compound, space group, lab value, theory, result
Ca4CrN4, No. 62, -, r2SCAN, mass density 3.00 g/cm³; formation energy with respect to competing phases 48 meV per atom; cohesive energy per atom 4.49 eV/atom
ordered In0.5Al0.5O, No. 166, -, HSE06, mass density 6.19 g/cm³; formation energy with respect to competing phases 89 meV per atom
Ca2BeSi2O7, P-421m, density 3.03 g/cm³ (gugiaite), r2SCAN, mass density 3.12 g/cm³; formation energy with respect to competing phases -11 meV per atom; cohesive energy per atom 6.32 eV/atom
sulvanite Cu3NbS4, No. 215, -, r2SCAN, mass density 4.15 g/cm³; formation energy with respect to competing phases -60 meV per atom; cohesive energy per atom 4.45 eV/atom
kilchoanite (Ca3Si2O7), -, "density 3.002 g/cm³ (kilchoanite, from X-ray cell)", r2SCAN, mass density 3.00 g/cm³; formation energy with respect to competing phases 1 meV per atom; cohesive energy per atom 6.26 eV/atom
MnFe2Cl8, No. 12, -, r²SCAN+U+rVV10, mass density 2.95 g/cm³; formation energy with respect to competing phases 43 meV per atom
CaPt3B, P4mm, -, r2SCAN, mass density 13.45 g/cm³; cohesive energy per atom 5.84 eV/atom; density of states at the Fermi energy 0.31 per eV per atom
Sr7In3N2, No. 65, -, r2SCAN, mass density 4.55 g/cm³; formation energy with respect to competing phases 19 meV per atom; cohesive energy per atom 3.08 eV/atom; density of states at the Fermi energy 0.50 per eV per atom
LaPdP, No. 194, -, r2SCAN, mass density 7.24 g/cm³; formation energy with respect to competing phases -82 meV per atom; cohesive energy per atom 5.25 eV/atom; density of states at the Fermi energy 0.16 per eV per atom
CaRe2Si2, No. 74, -, r2SCAN, mass density 8.67 g/cm³; formation energy with respect to competing phases 59 meV per atom; cohesive energy per atom 5.60 eV/atom; density of states at the Fermi energy 0.42 per eV per atom
Y3CSb, Cmcm, -, rev-vdW-DF2, mass density 5.72 g/cm³
Mn3Ni7Ge2, No. 139, -, r2SCAN, mass density 8.46 g/cm³; formation energy with respect to competing phases 25 meV per atom; cohesive energy per atom 4.43 eV/atom; density of states at the Fermi energy 0.42 per eV per atom